Calculated properties

PBE0-D3(BJ)/SMD//B3LYP-D4 run on H3PO4-induced splitting of GaCl2(H2O)-NH2 (GaN model cluster) at its Ga–N bond under aqueous conditions, 1 M etchant, 3 more waters treated explicitly, bond from the metal to the incoming group forms first (remark: this method missed its lab check; the change with temperature is unreliable; the metal has fewer neighbors than in many solids, so may react far more easily than its film; the metal may hold too few waters; ωB97M-V's barriers on metals are below measured ones) finished: log10 of the Eyring rate per bond in s⁻¹ (80 °C, 1 mol/L of etchant) = 3.5, log10 of the Eyring rate per bond in s⁻¹ (160 °C, 1 mol/L of etchant) = 3.5
LAK on r2SCAN geometries run on amorphous InGaZnO_x (In/Ga/Zn molar ratio 1/3/6), O atom (bonded to 1 In, 1 Ga and 2 Zn; 3.07 Å from the defect) at interstitial H (charge -1; as H on metal; nearest metals Ga at 1.6 Å, Ga at 2.3 Å, Zn at 2.6 Å, Zn at 3.1 Å and Zn at 3.3 Å) (remark: such values missed their lab check; a learned potential made the glass; usually not the lowest form at this charge; the sign means little, as η is near 1) finished: quadrupole coupling C_Q of ¹⁷O = -2.57 MHz
LAK on r2SCAN geometries run on amorphous InGaZnO_x (In/Ga/Zn molar ratio 2/1/1), O atom (bonded to 1 In and 2 Ga; 2.89 Å from the defect) at an O vacancy holding two H (charge +2; as one H on metal and a hydroxyl; the missing O was bonded to 3 In and 1 Zn; nearest metals Zn at 1.8 Å, In at 2.1 Å, In at 2.4 Å, In at 2.4 Å and Ga at 3.8 Å) (remark: such values missed their lab check; a learned potential made the glass) finished: quadrupole coupling C_Q of ¹⁷O = 4.25 MHz
PBEsol ΔSCF on r2SCAN+rVV10 geometries run on bare Si(100) slab with p(2×2) dimer buckling, N atom (bonded to 2 C and Si, and to Si of the surface; one of 2 alike) of intact adsorbed SiH(NMe2)3, θ = 0.85 nm⁻² (remark: not checked against measurements; at best metastable, as a reacted form is lower) finished: core-level N 1s binding-energy shift (relative to N bonded to 2 C and Si in gaseous SiH(NMe2)3) = 1.98 eV
ωB97M-V//ωB97X-D3(BJ) run on the gas-phase dissociation HfCl3(NSi2H6)⁺ → HfCl3 + NSi2H6⁺ (rearranged) (remark: not checked against measurements) finished: dissociation energy at 0 K = 1.23 eV
r2SCAN meta-GGA run on HfO4Zr (Pc, monoclinic), Si–O defect pair (Si_Hf–O_i), polar orthorhombic structure, (001) planes alternately Hf and Zr, total charge -2, occupying the O positions bonded to 2 Hf (d = 2.04–2.13 Å) plus 1 Zr (d = 2.17 Å) and to 2 Zr (d = 2.03–2.16 Å) plus 1 Hf (d = 2.13 Å) finished: Bader charge of Zr (one atom 2.5 Å from the defect's centre) = 2.65 e, Bader charge of O (one atom 2.6 Å from the defect's centre) = -1.30 e, Bader charge of O (one atom 2.7 Å from the defect's centre) = -1.51 e, Bader charge of Zr (one atom 3.1 Å from the defect's centre) = 2.64 e, Bader charge of O (one atom 3.4 Å from the defect's centre) = -1.31 e, Bader charge of Zr (mean over 2 atoms 3.5 Å from the defect's centre) = 2.67 e
GGA-PBEsol run on hydroxylated alpha-Al2O3 (0001) carrying 15.3 × 10¹⁴ bridging OH/cm², band of the C-C stretch of CH bonded to two C and Hf (mixed with the bend of CH bonded to two C and Hf; the 4th highest in wavenumber of 4 such; one mode per cell) at the reacting site after the step O-H* + Hf(MeCp)2Me(OMe) → O-Hf(MeCp)2(OMe)* + CH4, A_cell = 1.4 nm² (remark: not checked against measurements; the product may have lower forms) finished: infrared intensity (per cell, field normal to the surface) = 0.1 km/mol
rev-vdW-DF2//r2SCAN+rVV10 run on SiMe2(NMe2)2 adsorbed on amorphous SiO2 with 4.1 F per nm², molecular adsorbate, areal density 0.69 nm⁻² (remark: not checked against measurements; one small patch, and a learned potential made the glass; the surface is metastable, as it has a lower form) finished: adsorption energy (negative if bound) = -0.60 eV
PBEsol ΔSCF on r2SCAN+rVV10 geometries run on clean Ru(0001), surface Ru atom (bonded to 9 Ru, and to Cl and Hf of the adsorbate; level with the adsorbate-free surface's top heavy atom) beside intact adsorbed HfCl4, θ = 0.99 nm⁻² (remark: its lab check passed, but had no case like this) finished: core-level Ru 3d5/2 binding energy (from the Fermi level, calibrated to one measured line) = 279.78 eV, core-level Ru 3d5/2 binding-energy shift (relative to the substrate's own line) = -0.21 eV
harmonic transition-state theory on r2SCAN+rVV10//rev-vdW-DF2 run on step in which adsorbed AlCl3 and adsorbed ScCl3 react to give adsorbed AlCl4 and adsorbed ScCl2 on Al/Sc-terminated Al3Sc(111) (remark: the same calculation in rev-vdW-DF2 missed its lab check on barriers; only an estimate, as no saddle converged; further bonds break past the saddle) finished: log10 of the forward rate constant in s⁻¹ (200 °C, per site at unit coverages) = -1.4, log10 of the forward rate constant in s⁻¹ (300 °C, per site at unit coverages) = 1.2, log10 of the forward rate constant in s⁻¹ (400 °C, per site at unit coverages) = 3.0
PBEsol (partly with r2SCAN force constants) + T-matrix and Boltzmann transport run on ZnInGaO4 (R3m), La on In's site, ordered model, neutral, 1e20 defects/cm³ (remark: the same calculation in r2SCAN missed its lab check; the real, disordered material conducts heat much less well) finished: lattice thermal conductivity at 300 K (perpendicular to c) = 22.3 W/(m K), lattice thermal conductivity at 300 K (along c) = 16.7 W/(m K)
r2SCAN meta-GGA run on amorphous In-Ga-Zn oxide (In:Ga:Zn = 1:3:2), O atom (bonded to 3 Ga; 3.47 Å from the defect) at interstitial H (charge -1; as a hydroxyl; nearest metals Ga at 2.4 Å, Zn at 2.6 Å, In at 2.9 Å, Zn at 3.0 Å and Zn at 3.0 Å) (remark: not checked against measurements; a learned potential made the glass; metals trap two of the electrons, and in HSE06 such forms are almost never as stable as charge +1; includes a lasting rearrangement of the glass; without the cell's charged background, about 0.2 eV higher per unit of positive charge; with the core hole its sign may differ) finished: initial-state O 1s binding-energy shift (relative to its element's mean in the defect-free film) = -0.15 eV, initial-state O 1s binding-energy shift (relative to the same atom without the defect) = -0.64 eV
HSE06 (partly with r2SCAN force constants) + T-matrix and Boltzmann transport run on α-Ga2O3, Y-on-Ga substitution (YGa), neutral defects at 1e20 cm⁻³ (remark: the same calculation in r2SCAN missed its lab check) finished: lattice thermal conductivity at 300 K (perpendicular to c) = 13.0 W/(m K), lattice thermal conductivity at 300 K (along c) = 13.6 W/(m K)
r2SCAN+rVV10 run on clean Al(111) surface after uptake of 21.8 H atoms/nm², A = 0.83 nm² per surface cell (remark: a rebuilt layer, which a real surface needn't reach) finished: mean Bader charge before the modification (surface Al bonded to 1 H of the added atoms) = 0.01 e, mean Bader charge after the modification (surface Al bonded to 1 H of the added atoms) = 0.44 e, mean length of the intact back bonds to Al before the modification (surface Al bonded to 1 H of the added atoms) = 2.834 Å, mean length of the intact back bonds to Al after the modification (surface Al bonded to 1 H of the added atoms) = 2.828 Å
HSE06 on r2SCAN geometries run on heavily nitrogen-doped 3C-SiC (F-43m) with 1.56% carbon-site substitution (7.6×10²⁰ cm⁻³), neutral dopants in a periodic supercell, undoped r2SCAN lattice parameters, without SOC (remark: not checked against measurements) finished: shift on doping of the lowest level into which the conduction band edge splits = -0.150 eV, spectral weight of the lowest level into which the conduction band edge splits = 33 %, shift on doping of the second-lowest level into which the conduction band edge splits = -0.026 eV, spectral weight of the second-lowest level into which the conduction band edge splits = 67 %
PW6B95-D3(BJ)//ωB97X-D3(BJ) run on reactant complex of the gas-phase addition Ta((CH3)3CN)(N(CH3)2)3 + BH3 → TaH(BH2NC(CH3)3)(N(CH3)2)3, spin multiplicity 1 (remark: not checked against measurements) finished: enthalpy at 298 K relative to the separated reactants = -195.0 kJ/mol
PW6B95-D3(BJ)//ωB97X-D3(BJ) run on the gas-phase protolysis NbF5 + HI → NbF4I + HF (remark: the same calculation in ωB97M-V missed its lab check on transition metals' reaction enthalpies) finished: reaction enthalpy at 298 K = 37.2 kJ/mol
ωB97X-D3(BJ) run on gaseous TaCl4(NEtMe), name: tetrachloro(ethylmethylamido)tantalum finished: largest Cl-Ta-N angle = 109 degrees
HSE06 hybrid DFT run on oxygen vacancy (V_O) in the vicinity of the Al2O3/Al0.25Ga0.75N(0001) interface, 0.8 Å into the amorphous Al2O3 from interface 1, the Ga face, (0001), of Al0.25Ga0.75N against Al2O3, total charge 0, reaction: the O vacancy + H2 → 2 H on its cations (remark: one path at one site in one model; an end point may not be fully relaxed; more than one step, with one saddle converged; not checked against measurements) finished: energy of the transition state relative to the neutral site alone and H2 in the gas = 1.63 eV
GGA-PBEsol run on rutile TiO2 with 1 Ti replaced by In and 1 by Sb in a supercell of 8 formula units, lowest-energy ordering found, stress-free Cm structure, ideal rutile setting with a ≤ b, clamped single-domain response at 0 K (remark: the same calculation in r2SCAN+rVV10 missed its lab check; the cell is polar, so this may be a frozen ferroelectric's response; undoped rutile TiO2 comes out much too soft) finished: mean static permittivity = 103, static permittivity along a = 81.7, static permittivity along b = 81.7, static permittivity along c = 145
ωB97M-V//r2SCAN+rVV10 run on GeH4 on am-HfO2 with a surface OH concentration of 6.7×10¹⁴ cm⁻², molecular adsorbate, areal density 0.84 nm⁻² (remark: not checked against measurements; one small patch, and a learned potential made the glass) finished: adsorption energy (negative if bound) = -0.46 eV
ωB97X-D3(BJ) run on gaseous BFCl⁺, singlet, cation of: chlorofluoroboron finished: B-F distance = 1.236 Å, B-Cl distance = 1.607 Å, Cl-B-F angle = 180 degrees
transition-state theory on rev-vdW-DF2//r2SCAN+rVV10 run on clean Mo(110), MoOF4 adsorbed on a full inhibitor layer of aniline (bound by aniline → C6H6N* + ½ H2; 2.6 per nm²), less one molecule per cell,, 1.54 nm² supercell, gas pressure 10 Pa (remark: not checked against measurements; with estimated vibrations) finished: log10 of the equilibrium fractional coverage by the intact molecule, ignoring reactions (400 °C) = 0.0
optB88-vdW//rev-vdW-DF2 run on CuO(hfac)* dissociation to CuO* + hfac* on the (111) face of copper, hfac: hexafluoroacetylacetonate (remark: the same calculation in rev-vdW-DF2 missed its lab check) finished: activation barrier from the adsorbed reactant = 0.93 eV